Crystal  Method  Remark  W-O distance in the transition state (breaking bond) [Å]  Magnitude of the transition state's imaginary frequency (rigid slab) [cm-1]  Net Bader charge on the adsorbate in the transition state [e]  Zero-point correction to the forward barrier [eV]
the reaction WOCl* → WCl* + O* on Si-terminated tetragonal WSi2(112)  rev-vdW-DF2  a much lower path may exist  2.31  139  -1.25  -0.03